{"compound": "clean monoclinic HfO2(001) slab", "system": "surface Hf atom (bonded to 4 O, and to O of the adsorbate; 0.8 Å below the adsorbate-free surface's top heavy atom) beside intact adsorbed CO, coverage 0.95 per nm²", "method": "r2SCAN ΔSCF on r2SCAN+rVV10 geometries", "remark": "its lab check passed, but had no case like this; the surface is metastable, as it has a lower form; a bond of the surface opens; less sure for a transition metal in a compound", "Hf 4f7/2 core-level shift with respect to the substrate line [eV]": 0.08, "Hf 4f7/2 XPS shift due to initial-state effects, measured from the substrate's own peak [eV]": -0.18, "Hf 4f7/2 XPS shift due to final-state effects, measured from the substrate's own peak [eV]": 0.26}